{"formula": "polar tetragonal (P4mm) PbZr0.5Ti0.5O3(001) slab between the (001) faces of two short-circuited palladium electrodes", "case": "film thickness 17 cation planes ending in (Zr,Ti)O2, alloy treated as ordered, fcc Pd matched to the film, single-domain model with abrupt interfaces", "xc": "r²SCAN+rVV10", "remark": "not checked against measurements; sensitive to spin", "electric displacement at the centre of the film [μC/cm²]": 74.7}
{"formula": "polar tetragonal (P4mm) KNbO3(001) slab between the (001) faces of two short-circuited silver electrodes", "case": "17 cation planes thick, ending in NbO2, fcc Ag strained to fit the film, started as one domain, polarity named as it started", "xc": "r²SCAN+rVV10", "remark": "not checked against measurements; the film split into two opposed domains, so its polarization and field are only means; sensitive to the k-mesh; carriers spilled into the film in r2SCAN+rVV10, so barriers and fields reflect a pinned band edge, not the interface; rough, as the potential in the film isn't linear", "electric displacement at the centre of the film [μC/cm²]": 9.4}
{"formula": "polar Pca2_1 Hf0.5Zr0.5O2(001) slab between the O faces of two RuO2(100) electrodes shorted together", "case": "8 cation planes thick, ordered alloy, rutile RuO2 strained to fit the film, abrupt single-domain model, polarization counted from cubic fluorite, with 1/2 N added for each outermost cation at its top interface, polarized toward the top interface", "xc": "r²SCAN+rVV10", "remark": "not checked against measurements; sensitive to spin", "electric displacement at the centre of the film [μC/cm²]": 51.7}